Calculated properties

With PBE, we obtain for InGaAlP3 (space group Cm) a volume of 23 Å³/atom. Calculations on a neutral interstitial hydrogen atom (H_i) in ordered Sc0.5Al0.5N (space group No. 166) (28-atom cell, chemical potentials of the pure elements) with SevenNet-0 (machine-learned potential) yield a formation energy of 1.6 eV.